monoclinic LuPaRh2 [No. 14] by DFT-PBEsol -> cell volume per atom 19.7 Å³ per atom
monoclinic CoMn2O6Os [No. 14] by r²SCAN+U -> formation energy from the elements -1.55 eV atom⁻¹
trigonal Mn3O11Ta6 [No. 164] by DFT-r2SCAN -> maximum local magnetic moment 4.14 μ_B, magnetization 0.00 T, energy by which FM order is favored over the best competing order -47 meV per magnetic atom
RbTiBr3 [Cmcm] by r²SCAN+rVV10 -> formation energy from the elements -1.66 eV atom⁻¹
tetragonal calcium peroxide [No. 139] by DFT-r2SCAN (remark: the crystal is unstable) -> decomposition energy per O2 released -0.39 eV per molecule
trigonal Ga2Rh3Y [No. 164] by DFT-r2SCAN -> shear modulus 46.8 GPa, modulus of elasticity 126 GPa
triclinic Cl2NbSSe [No. 2] by vdW-DF3-opt2 -> magnetization M 0.00 μB per atom
AlB2-type BaGa2 [No. 191] by DFT-r2SCAN -> formation energy from the elements -0.58 eV atom⁻¹
trigonal BaFe3O7Ti [No. 149] by r²SCAN+U -> cell volume per atom 13.5 Å³ per atom
monoclinic PrSSe [No. 14] by DFT-HSE06 (remark: 4f levels left out) -> calculated lowest direct bandgap 1.46 eV
rhombohedral F6K2LiSc [No. 166] by DFT-HSE06 -> magnetization M 0.00 μB per atom
tetragonal Co2GdSi2 [No. 139] by DFT-r2SCAN -> cell volume per atom 14.6 Å³ per atom
hexagonal CHgZr2 [No. 194] by DFT-r2SCAN -> formation energy from the elements -0.71 eV atom⁻¹
rhombohedral ClFLi2 [No. 166] by DFT-r2SCAN -> crystal density 2.30 g/cm^3, energy above the convex hull of competing phases 142 meV per atom, cohesive energy (E_coh) 3.81 eV atom⁻¹
cubic IrPSe [No. 198] by DD-r²SCANH with spin-orbit coupling -> calculated bandgap 1.99 eV
ε-Bi2O3 [Pccn] by r²SCAN+D4 -> crystal density 8.80 g/cm^3, energy above the convex hull of competing phases 12 meV per atom [measured: Bi2O3 (α (bismite), P21/c): density 9.371 g/cm³ (X-ray)]
tetragonal Ge2N4Sn [No. 82] by DFT-r2SCAN -> magnetization M 0.00 μB per atom
tetragonal S4SnTl4 [No. 114] by DD-RSH-CAM with spin-orbit coupling -> calculated lowest direct band-to-band transition energy minus band gap in DD-RSH-CAM 0.26 eV
Ca4Mn2As2Te3 [P-3m1] by DFT-r2SCAN -> maximum local magnetic moment 4.12 μ_B, magnetization 0.00 T, energy by which FM order is favored over the best competing order -268 meV per magnetic atom
HgNO2 [P21/c] by r²SCAN+rVV10 -> magnetization M 0.00 μB per atom
CoTiAs2O6 [P-31c] by r²SCAN+U -> maximum local magnetic moment 2.60 μ_B, magnetization 0.00 T, energy by which FM order is favored over the best competing order -2 meV per magnetic atom
BaCu2S2 [I4/mmm] by r²SCAN+rVV10 -> magnetization M 0.00 μB per atom
orthorhombic copper(II) chloride [No. 58] by r²SCAN+rVV10 -> bulk modulus K 26 GPa
rhombohedral BaC2O6Rb2 [No. 166] by PBE0 -> magnetization M 0.00 μB per atom
hexagonal CoN2W [No. 186] by DFT-r2SCAN -> crystal density 10.86 g/cm^3, energy above the convex hull of competing phases 106 meV per atom, cohesive energy (E_coh) 5.82 eV atom⁻¹, electronic DOS g(EF) 0.15 per eV per atom
trigonal Ce2Co6Sc [No. 164] by DFT-PBE -> shear modulus 29.9 GPa, modulus of elasticity 83 GPa
tetragonal lutetium tantalate [No. 88] by DFT-HSE06 -> calculated bandgap 6.03 eV
orthorhombic B2Co3Mn3 [No. 38] by DFT-r2SCAN -> magnetization M 1.73 μB per atom
tetragonal Au3IrZn5 [No. 107] by DFT-r2SCAN -> formation energy from the elements -0.20 eV atom⁻¹
orthorhombic MnOPb8 [No. 59] by DFT-r2SCAN -> formation energy from the elements -0.32 eV atom⁻¹
tetragonal CaS2Sr [No. 129] by r²SCAN+rVV10 -> formation energy from the elements -2.46 eV atom⁻¹
tetragonal rhodium vanadate [No. 109] by DFT-r2SCAN -> magnetization M 0.00 μB per atom